the (001) IrAsTe surface (P213) (9.2 Å film) was studied in DFT-HSE06, where its calculated Eg equals 0.64 eV.

A sulfur dopant on an oxygen site (6-fold site) in Ca6SnO8 (Fm-3m) (1 in 16) was studied in DFT-r2SCAN, where its substitution energy E_sub equals 3.65 eV.

Hf2V3Rh (R-3m) was studied in DFT-r2SCAN, where its lattice parameter a equals 5.134 angstrom and its unit cell dimension c equals 12.71 angstrom.

A neutral bismuth-on-gallium antisite defect (12-fold site) in Sr5Ga5Bi (P-6m2) (33-atom cell, from the pure elements) was studied in r2SCAN+SOC (remark: doubtful: it includes the strain energy of another functional's geometry), where its ΔEf equals 0.99 eV.

A scandium dopant on an indium site (site 1 of 2) in In2GaAl5N8 (Cm) (1 in 4) was studied in DFT-r2SCAN, where its lattice parameter a equals 11.82 angstrom, its cell length b equals 3.201 angstrom, its unit cell dimension c equals 11.22 angstrom, its mean dopant–neighbour distance over the 4 closest atoms equals 2.058 angstrom and its relative change in volume per atom equals -0.514 %.

RaPbTeO6 (P312) was studied in DFT-r2SCAN, where its cell volume per atom equals 17.3 Å^3/atom.

The (010) surface of HfZr3NbN5 (Imm2) (4.5 Å film) was studied in DFT-r2SCAN, where its density of states within about 0.2 eV of the Fermi energy equals 0.479 states/eV per atom.

Within DFT-r2SCAN, Ca substituting for La in LaVO4 (P21/c) (1 in 4) is found to have a total magnetization of the cell of 1 μB and a largest atomic spin magnetic moment of 0.174 μB.

Within SCAN+rVV10, a platinum dopant on a palladium site (11-fold site) in ZrPd6Si4 (P-6m2) (1 in 36) is found to have a density of states within about 0.4 eV of the Fermi energy of 0.372 states/eV per atom.

Within HSE12s, the (11-20) PbMn2Cl6 surface (P-31m) (9.7 Å film) (remark: doubtful: it includes the strain energy of another functional's geometry) is found to have an E_surf of 0.20 J m⁻².

An oxygen dopant on a carbon site in Ti3AuC (Pm-3m) (1 in 8) was studied in DFT-HSE06 (remark: doubtful), where its substitution energy E_sub equals -3.02 eV.

MnAs2F12 (P-1) was studied in r2SCAN+rVV10, where its electron band mass equals 0.79 m₀.

W3Au (Pm-3n) was studied in DFT-PBEsol, where its cell volume per atom equals 15.8 Å^3/atom.

Within PBEsol+D3, the (010) BaHOBr surface (Pnma) (8.6 Å film) is found to have an electron affinity χ of 2.02 eV.

Within DFT-PBEsol, a tin dopant on an arsenic site in a sheet of Co2AsTe2 (1 in 7) is found to have a density of states within about 0.4 eV of the Fermi energy of 0.614 states/eV per atom.

Within DFT-r2SCAN, a tungsten dopant on a manganese site in B2 NiMn (Pm-3m) (3.7% W) is found to have a lattice parameter a of 2.922 angstrom, a mean dopant–neighbour distance over the 8 closest atoms of 2.520 angstrom and a relative change in volume per atom of 0.310 %.

Within RS-DDH, In6Al3GaP10 (C2) is found to have a calculated Eg of 1.92 eV.

The (001) surface of Ca2WO5 (C2) (10.7 Å film) was studied in BLYP (remark: doubtful: it includes the strain energy of another functional's geometry), where its E_surf equals 0.61 J m⁻².

the (11-20) CoAuIn3 surface (P3m1) (6.7 Å film) was studied in DFT-PBEsol, where its density of states within about 0.2 eV of the Fermi energy equals 0.640 states/eV per atom.

Within DFT-PBEsol, BaSr5Au4Zn4As8 (C2/m) is found to have a cell volume per atom of 23.7 Å^3/atom.

A germanium dopant on a carbon site in Ta3AlC2 MAX phase (1 in 16) was studied in DFT-PBEsol, where its density of states within about 0.4 eV of the Fermi energy equals 0.230 states/eV per atom.

Within r2SCAN+SOC, a neutral N vacancy (6-fold site) in Zr4N5 (C2/m) (27-atom cell, N-rich) is found to have a ΔEf of 4.14 eV.

Ge substituting for Si (site 1 of 3) in Sr2Pt3GaSi4 (C222) (1 in 12) was studied in DFT (LDA), where its density of states within about 0.4 eV of the Fermi energy equals 0.385 states/eV per atom.

Within DFT (LDA), In2Sb2Se3Te3 (C2/m) is found to have a density of states within about 0.2 eV of the Fermi energy of 0.415 states/eV per atom.

Within DFT-PBEsol, Mn5Si (P4/mmm) (remark: without LO-TO splitting) is found to have an ω_max(Γ) of 380 cm⁻¹.

Within DFT-r2SCAN, the (110) Rb2LiAlH6 surface (Fm-3m) (11.3 Å film) is found to have an E_surf of 0.39 J m⁻².

An antimony dopant on an arsenic site (site 1 of 2) in Y8SiAs4S3 (R-3m) (1 in 8) was studied in SG4, where its density of states within about 0.4 eV of the Fermi energy equals 0.249 states/eV per atom.

Within mBEEF, a gallium dopant on a zinc site in Rb2MgZnF6 (P4/mmm) (1 in 4) is found to have a calculated largest Eg near the Fermi energy of 3.885 eV and a calculated energy separation between the highest filled and lowest empty states of 1.076 eV.

Ti6Ni7 (R-3m) was studied in DFT-HSE06 (remark: doubtful: it includes the strain energy of another functional's geometry), where its formation energy per atom equals -0.27 eV per atom.

A silver dopant on a palladium site in Ti2Pd2AlSb (I-42d) (1 in 8) was studied in DFT-HSE06, where its calculated largest Eg near the Fermi energy equals 0.721 eV and its calculated energy separation between the highest filled and lowest empty states equals 0.000 eV.

Within PBEsol+SOC, Re substituting for Pd in Pd (Fm-3m) (12.5% Re) (remark: doubtful) is found to have a total magnetization of the cell of 0.450 μB.

Within MACE-MPA-0 (machine-learned potential), TiAlMo12 (P2/m) is found to have a cell volume per atom of 15.6 Å^3/atom.